Q: What does GGA-PBEsol give for SiMoN2 (P6_3/mmc, hexagonal)?
A: The computed band gap is 0.0 eV.

Q: What does GGA-PBEsol give for Ge2STe (Cm, monoclinic)?
A: The lattice constant a is 7.091 Å, the lattice constant b is 3.976 Å, the lattice constant c is 6.796 Å, the density is 5.600 g/cm³, the mean distance to the nearest neighbour is 2.599 Å and the β of the conventional cell is 109.3 °.

Q: What does GGA-PBEsol give for Cs2CdPbBr3Cl3 (R3m, rhombohedral) (1 + 1 superlattice)?
A: The density is 4.549 g/cm³, the mean distance to the nearest neighbour is 2.906 Å, the lattice constant a is 7.845 Å, the lattice constant c is 19.14 Å, the mean distance from Br to its 2 nearest neighbours is 2.835 Å and the mean distance from Cl to its 2 nearest neighbours is 2.709 Å.

Task: estimate the DFT-LDA result for a two-dimensional crystal of WTe2.
Answer: electron affinity 3.2 eV

Q: What does SevenNet-l3i5+D3(BJ) (machine-learned potential) give for a two-dimensional crystal of MoSe2 (two layers, turned 180°, Se over Se)?
A: The binding energy of the two layers is 0.426 J/m².

Task: estimate the revPBE result for W6ReMo (P2/m, monoclinic) (1 + 1 superlattice).
Answer: density of states within about 0.4 eV of the Fermi level 0.613 states/eV per atom

Task: estimate the r2SCAN+D3(BJ)-ATM result for LaScTaNbO8 (Cm, monoclinic) (2 + 2 superlattice).
Answer: computed band gap 3.3 eV

Q: What does DFT-LDA give for Co2AuZn (C2/m, monoclinic)?
A: The volume is 12 Å³/atom.

Q: What does GGA-PBE give for CoNiSSe (P3m1, trigonal) (3 + 3 superlattice)?
A: The energy of formation is -0.2 eV/atom.

Q: What does HSE06@PBE give for a two-dimensional crystal of InGaTe2?
A: The computed smallest direct gap is 2.018 eV.

Task: estimate the r2SCAN meta-GGA result for PtPdGe2 (Pmc21).
Answer: density of states within about 0.4 eV of the Fermi level 0.267 states/eV per atom

Q: What does PET-MAD-S 1.6 (machine-learned potential) give for CuAgAl2Se4 (I-4, tetragonal) (1 + 1 superlattice)?
A: The shear modulus (Hill average) is 21.96 GPa, the Young's modulus (Hill average) is 58.80 GPa and the highest zone-centre vibration of the computed cell is 359.6 cm⁻¹.

Task: estimate the MACE-MPA-0 (machine-learned potential) result for TiCrN2 (P4/mmm, tetragonal) (3 + 3 superlattice) (remark: not the ground state).
Answer: energy of formation -1.1 eV/atom

Task: estimate the HSE06 hybrid DFT result for a sheet of WSeTe (two layers, parallel, Te over a hollow) (remark: doubtful).
Answer: electron affinity 4.3 eV

Q: What does GGA-PBEsol give for TaRuRhCo (Pmmm, orthorhombic)?
A: The volume is 13 Å³/atom.

Task: estimate the PBE+D3(BJ) result for a two-dimensional crystal of HfSe2 (two layers, parallel, Se over Se).
Answer: electron affinity 5.5 eV

Q: What does PET-OMAD-S+D3(BJ) (machine-learned potential) give for a sheet of In2S3 (two layers, turned 180°, S over S)?
A: The binding energy of the two layers is 0.320 J/m².

Task: estimate the PET-OMat-S+D3(BJ) (machine-learned potential) result for WSeS (P-6m2, hexagonal) (2 + 2 superlattice).
Answer: bulk modulus 58 GPa

Q: What does vdW-DF give for a two-dimensional crystal of MoSeTe?
A: The energy of formation is -0.3 eV/atom.

Task: estimate the r2SCAN meta-GGA result for TaNbCTe (Imm2, orthorhombic) (remark: doubtful: the average over energy may be far from the value at the Fermi level itself, and can even change the other way).
Answer: density of states within about 0.4 eV of the Fermi level 0.324 states/eV per atom

Task: estimate the DFT-LDA result for C15 HfFe2 (Fd-3m).
Answer: density of states within about 0.4 eV of the Fermi level 0.889 states/eV per atom, spin polarisation near the Fermi level -8.96 % and largest spin moment on one atom 1.774 μB

Task: estimate the MACE-MPA-0 (machine-learned potential) result for Li2CuGe (F-43m).
Answer: volume 13 Å³/atom

Q: What does PET-MAD-S 1.6 (machine-learned potential) give for TiSnO4 (I-4m2, tetragonal) (1 + 1 superlattice)?
A: The volume is 13 Å³/atom.

Q: What does GGA-PBEsol give for Cu2ScGaO4 (P-3m1, trigonal) (1 + 1 superlattice)?
A: The mean electron mass is 0.46 m_e.

Task: estimate the GGA-PBE result for BaSrZr2O6 (P4/mmm, tetragonal).
Answer: volume 15 Å³/atom

Task: estimate the GGA-PBEsol result for Pd2Cu2InSnBi2 (P3m1, trigonal) (2 + 2 superlattice).
Answer: energy of formation -0.2 eV/atom

Q: What does rev-vdW-DF2 give for a two-dimensional crystal of GeBiSbTe4 (remark: doubtful)?
A: The electron affinity is 5.0 eV.

Task: estimate the GGA-PBEsol result for Y2MnNiCo2 (Pmna, orthorhombic) (2 + 2 superlattice).
Answer: density 7.660 g/cm³, mean distance to the nearest neighbour 2.615 Å, lattice constant a 4.958 Å, lattice constant b 10.21 Å, lattice constant c 7.013 Å and mean distance from Mn to its 6 nearest neighbours 2.480 Å

Q: What does GGA-PBEsol give for In2AlGaSb2As2 (Pm, monoclinic) (1 + 1 superlattice)?
A: The volume is 29 Å³/atom.

Q: What does PBE+D3 give for a sheet of InTe (two layers, turned 180°, Te over Te)?
A: The ionization energy is 5.2 eV.

Task: estimate the GGA-PBE result for a two-dimensional crystal of PtS2 (two layers, parallel, S over Pt).
Answer: electron affinity 4.7 eV

Q: What does GGA-PBEsol give for HfZrV2Si2Ge2 (Pmm2, orthorhombic) (2 + 2 superlattice)?
A: The mean distance from Hf to its 10 nearest neighbours is 2.795 Å.